Simulation summary

compound; system; functional; result
wurtzite Si0.5Ge0.5; +2.4% shear strain between [11-20] and [0001]; DFT-LDA; "strain energy per atom 1.736 meV per atom; shear stress component 1.099 GPa"
kesterite-type Cu2GeTe4Zn; -1% biaxial strain in the (001) plane; r²SCAN+D3(BJ)-ATM+SOC; "strain energy per atom 1.265 meV per atom; average in-plane stress (tensile positive) -0.764 GPa"